Computed values

At the PBE+D3(BJ) level, trigonal ordered W0.5Mo0.5S0.75Se1.25 (P3m1) (at a pressure of 8 GPa) shows a volume per atom of 17.0 Å³ per atom.

According to GFN1-xTB (tight binding), hexagonal Ru9Rh (P-6m2) has a volume per atom of 14.1 Å³ per atom.

At the Stillinger-Weber (force field) level, HgZn3S2Se2 (Cm) (+0.75% uniaxial strain along [100]) shows a volume per atom of 22.6 Å³ per atom.

According to PBE+D3(BJ), Pb9TiO11 (P4) (-1.5% biaxial strain in the (001) plane) has a volume per atom of 18.6 Å³ per atom.